DFT results

Compound & Space group & System & Theory & Average outward displacement of the defect's nearest neighbors [angstrom] & Maximum host-atom displacement [angstrom] \\
\hline
WMo2VTe8 & P3m1 & neutral missing Te atom (site 6 of 8), cell size N_atoms = 36 & r2SCAN+rVV10 & 0.483 & 1.700 \\